{"compound": "YScIn2N4", "space_group": "I-4m2", "method": "PBEsol", "electron effective mass [m_e]": 0.19}
{"compound": "Al5NP4", "space_group": "R3m", "method": "r2SCAN", "electron effective mass [m_e]": 0.26}
{"compound": "Al4InP3Se3", "space_group": "Pmm2", "method": "SCAN+rVV10", "electron effective mass [m_e]": 0.37}
{"compound": "Zn7SeTe6", "space_group": "R3m", "method": "LDA", "electron effective mass [m_e]": 0.11}
{"compound": "ordered Sr2Zn0.5Cd0.5PAs", "space_group": "Pm", "method": "PBEsol", "electron effective mass [m_e]": 0.10}
{"compound": "ordered Mg2Sn0.5Si0.5O4", "space_group": "I-4", "method": "PBEsol", "electron effective mass [m_e]": 0.37}
{"compound": "Cs2RbIr3S6", "space_group": "Cm", "method": "PBEsol", "remark": "doubtful", "electron effective mass [m_e]": 0.47}
{"compound": "Zn2PCl2", "space_group": "C2/m", "method": "MS0", "remark": "doubtful: the cell isn't fully relaxed", "electron effective mass [m_e]": 0.41}
{"compound": "GaAlBAs3", "space_group": "Imm2", "method": "MN15-L", "electron effective mass [m_e]": 0.35}
{"compound": "Mg6S5Se", "space_group": "C2/m", "method": "BEEF-vdW", "remark": "doubtful", "electron effective mass [m_e]": 0.34}
{"compound": "ordered HfTeSe0.5S3.5", "space_group": "P1", "method": "rVV10", "remark": "doubtful", "electron effective mass [m_e]": 0.19}
{"compound": "RbNa2P", "space_group": "Fm-3m", "method": "PBEsol", "electron effective mass [m_e]": 0.11}
{"compound": "InTaF6", "space_group": "Fm-3m", "method": "r2SCAN", "remark": "doubtful: two programs disagree under PBEsol", "electron effective mass [m_e]": 3.31}
{"compound": "Sr2ZrPdO6", "space_group": "Fm-3m", "method": "r2SCAN", "remark": "doubtful", "electron effective mass [m_e]": 0.39}
{"compound": "ordered HfSn0.5Ge0.5O4", "space_group": "C222", "method": "PBEsol", "electron effective mass [m_e]": 0.46}
{"compound": "Ca2AsH", "space_group": "P-3m1", "method": "r2SCAN", "electron effective mass [m_e]": 0.71}